DFT results

With SevenNet-l3i5 (machine-learned potential), we obtain for Ga on the Zn site in Cu2ZnSnO4 [C2/m] (1-in-4 replacement) a substitution energy E_sub of -0.57 eV.

With r2SCAN+D3(BJ), we obtain for MoW3ReS9Te [Cm] a magnetic moment per atom of 0.06 μB/atom.

Calculations on vanadium on the Zr site in Hf3Zr3NbN8 [R-3m] (1-in-6 replacement) with SevenNet-0 (machine-learned potential) yield a substitution energy E_sub of 2.05 eV.

Calculations on the (100) surface of HfCoSi [I4/mmm] (7.4 Å thick layer) with r²SCAN yield a specific surface energy of 2.60 J m⁻².

Calculations on Ge8Sn4SeSTe10 [Cm] with r²SCAN yield a computed band gap of 0.53 eV.

With LDA, we obtain for Hf2FeIr2CoGa2 [P-4m2] a maximum site-projected spin moment of 0.833 μ_B.

Calculations on the (110) surface of Y2CoAg [P4/mmm] (4.7 Å thick layer) with LDA+SOC yield a magnetic moment per atom of 0.06 μB/atom.

With LAK, we obtain for Sn substituting for Ta in Ta2O5 [Cmmm] (25% Sn) a net μ_spin per cell of 1 μ_B and a maximum site-projected spin moment of 0.149 μ_B.

Calculations on the neutral O self-interstitial in KVS2O8 [R-3] (36 atoms per supercell, pure elements as reference) with r²SCAN (remark: doubtful: it includes the strain energy of another functional's geometry) yield a defect formation energy of 0.33 eV.

With GGA-PBEsol, we obtain for Cr2Cu2SbS6 [C2/m] a direction-averaged hole mass mh (harmonic mean) of 0.683 m_0, an arithmetic mean of the Voigt and Reuss shear moduli of 15.97 GPa, a Young's modulus (Voigt–Reuss–Hill average) of 44.00 GPa, a maximum zone-centre phonon frequency ω_max of the modelled cell of 439.9 cm^-1, a maximum site-projected spin moment of 2.508 μ_B and a ν_VRH of 0.378.

Calculations on a neutral S vacancy in Be2Hg2STe3 [Pmm2] (32-atom cell, from the pure elements) with r2SCAN+D4 (remark: doubtful: it includes the strain energy of another functional's geometry) yield a defect formation energy of 1.68 eV.

With HSE06, we obtain for Co on the Pd site in PdAu3 [P63/mmc] (1-in-6 replacement) (remark: doubtful) a substitution energy E_sub of 0.09 eV.

With GGA-PBEsol, we obtain for the (100) surface of Fr2MgF4 [I4/mmm] (8.4 Å thick layer) a specific surface energy of 0.29 J m⁻².

Calculations on S substituting for C (next to 2 Hf, 3 Ta and 1 V) in HfTa4VC4 [P2/m] (1 in 16) with HSE06 yield a substitution energy E_sub of 1.37 eV.

Calculations on Te on the Se site (3-fold site) in Mo4GaSe8 [I-4m2] (1-in-16 replacement) with r²SCAN (remark: doubtful: the cells may differ in a second way, such as a distortion that only some of them made, so their differences needn't come from the stated change) yield a unit cell dimension a of 7.278 Å, a c-axis lattice parameter of 10.29 Å and a per-atom volume change ΔV/V0 of 1.362 %.

With r²SCAN, we obtain for Co on the Pd site in Ti6PdSb [Pm-3] (1-in-4 replacement) a unit cell dimension a of 5.104 Å, a mean dopant–neighbour distance over the 12 closest atoms of 2.775 Å and a per-atom volume change ΔV/V0 of -0.936 %.

With PET-OMAD-S (machine-learned potential), we obtain for NbTi2SnS8 [C2] (remark: doubtful: it includes the strain energy of another functional's geometry) a formation enthalpy of -1.01 eV atom⁻¹.

Calculations on the (101) surface of manganese aluminum (MnAl) [P4/mmm] (12.8 Å thick layer) with HISS (remark: doubtful) yield a vacuum work function of 4.64 eV.

Calculations on Zr2TiMoZn2 [Cmmm] with r²SCAN yield a bulk modulus of 125 GPa.

Calculations on Ti2Ni3 [C2/m] with r²SCAN yield a N(E) within ~0.4 eV of EF of 0.804 states/eV per atom.

Calculations on a neutral vacancy on the Ga sublattice (site 3 of 3) in Ga4N3P [Pmn21] (32 atoms per supercell, pure elements as reference) with r²SCAN yield a defect formation energy of 5.85 eV.

With GGA-PBEsol, we obtain for Cu2InAlS2Se2 [C2] a computed direct band gap of 0.503 eV.

With MACE-MPA-0 (machine-learned potential), we obtain for C on the N site in Ti2ZnN MAX phase (1-in-8 replacement) a substitution energy E_sub of 1.86 eV.

With HSE06, we obtain for Sc5Rh2Au [Fmmm] a N(E) within ~0.4 eV of EF of 0.627 states/eV per atom.